Crystal & Space group & Functional & Shear modulus [GPa] & Young's modulus [GPa] \\
\hline
Al$_{5}$GaIn$_{5}$ScO$_{18}$ & #8 & r²SCAN & 72 & 189 \\
In$_{3}$Se$_{2}$ & #166 & r2SCAN+rVV10 & 21 & 54 \\
Lu$_{2}$GeO$_{5}$ & #15 & r²SCAN & 55 & 136 \\
AgTlI$_{2}$ & #140 & r²SCAN & 9 & 23 \\